Simulation summary

When a freestanding (1̄01)-oriented monoclinic Hf₀.₅Zr₀.₅O₂ (P21/c) thin film with a thickness of 8 cation layers (layered Hf/Zr ordering, 5 adsorbed H₂O per face, 35 Å² surface cell) is calculated with one-shot HSE06 on r²SCAN+rVV10 orbitals and geometries (remark: not checked against measurements), the relative energy (references: bulk monoclinic P21/c and free H₂O, 0 K) is -161.0 meV per cation. When a freestanding (1̄11)-oriented monoclinic ZrO₂ (P21/c) thin film with a thickness of 5 cation layers (each surface carrying 3 added H₂O per 44 Å²) is calculated with one-shot HSE06 on r²SCAN+rVV10 orbitals and geometries (remark: not checked against measurements), the relative energy (references: bulk monoclinic P21/c and free H₂O, 0 K) is -17.5 meV per cation.